Computed values

With DFT (PBEsol), we obtain for an indium-for-gallium substitution ($\mathrm{In_{Ga}}$) (site 4 of 4) in ordered GaP$_{0.875}$As$_{0.125}$ [Fmm2, orthorhombic] (1/24 substitution) a substitutional energy of 0.52 eV.

With BEEF-vdW, we obtain for a gallium-for-zinc substitution ($\mathrm{Ga_{Zn}}$) in Sr$_4$Zn [Pm-3m, cubic] (1/8 substitution) a substitutional energy of -0.31 eV.